Task: estimate the evGW@r2SCAN result for tetragonal KTaAs2 (I-42d, tetragonal) ((001) plane strained biaxially by -0.8%).
Answer: theoretical smallest direct gap 1.280 eV